r²SCAN+rVV10 gives La3YSc3Se8 (space group R-3m) a L* of 38, a CIELAB a* of 13, a b* of -15 and a C* value in CIELAB color space of 20.

r2SCAN gives Mg2HfZrRh4 (space group P4/mmm) a L* of 69, a CIELAB a* of 3, a b* of -5 and a C* value in CIELAB color space of 5.

r2SCAN gives CaMg2Zn2In2 (space group R-3m, No. 166) a L* of 83, a CIELAB a* of 0.00, a b* of -1 and a C* value in CIELAB color space of 1.

r2SCAN gives La3Ga4Ge (space group I4/mcm) a L* of 75, a CIELAB a* of 1, a b* of -3 and a C* value in CIELAB color space of 3.

r2SCAN gives BaCu2Au9 (space group I41/amd, No. 141) a L* of 81, a CIELAB a* of 5, a b* of 13 and a C* value in CIELAB color space of 14.

r2SCAN gives BaAu2Ga6 (space group P4/mmm, No. 123) a L* of 88, a CIELAB a* of 1, a b* of -1 and a C* value in CIELAB color space of 2.

r2SCAN gives Sc5Ir6Zn (space group Immm, No. 71) a L* of 77, a CIELAB a* of 3, a b* of 17 and a C* value in CIELAB color space of 17.

r2SCAN predicts that SrNiSi3 (space group I4mm, No. 107) has a L* of 75, a CIELAB a* of 2, a b* of -6 and a C* value in CIELAB color space of 6.

r²SCAN+rVV10 gives Y4GeAsTe2 (space group P2/m, No. 10) a L* of 64, a CIELAB a* of 1, a b* of 1 and a C* value in CIELAB color space of 2.

r2SCAN predicts that Ti2AuGa2 (space group P4/mbm) has a L* of 77, a CIELAB a* of -2, a b* of 2 and a C* value in CIELAB color space of 3.

r2SCAN predicts that La2Ir5Ga4 (space group Fmmm) has a L* of 77, a CIELAB a* of 2, a b* of 0.00 and a C* value in CIELAB color space of 2.

r2SCAN gives Au3Zn7 (space group C2/m, No. 12) a L* of 91, a CIELAB a* of 0.00, a b* of 2 and a C* value in CIELAB color space of 2.